DFT results

Formula  System  Theory  Remark  d_Ru–C (4 nearest C) [angstrom]  Radial force constant kr between Ru and each of its 4 nearest C neighbours [eV/Å²]
diamond (C)  ruthenium substitutional (RuC), charge state q = 0  HSE  from a small supercell, whose images affect the defect strongly  1.80  32.7